Computed values

3C-SiC (F-43m), Co on Si's site, charge +1 by r²SCAN + T-matrix (remark: not checked against measurements; the defect's scattering is probably a little low; a weak resonance can come from the cell's size) → phonon-scattering resonance frequency f_res 6.6 THz